BiSb3Se6 (Cm) / SCAN+rVV10 (remark: doubtful: the gap is so narrow that the bands may be inverted) / hole effective mass mh* harmonically averaged over directions 0.291 mₑ
CaGeN (P4/nmm), uniaxial [001] strain of +1% / PBEsol / N(E) within ~0.2 eV of EF 0.173 states/eV per atom / E_strain 1.256 meV atom⁻¹ / uniaxial normal stress (compression negative) 2.543 GPa
CsK2TlCl4 (P2/m), under biaxial strain of +2.4% in the (001) plane / HSE06 / calculated bandgap 5.10 eV
TaVN2 (Pmm2) / BLYP (remark: doubtful: it includes the strain energy of another functional's geometry) / formation energy per atom -1.23 eV atom⁻¹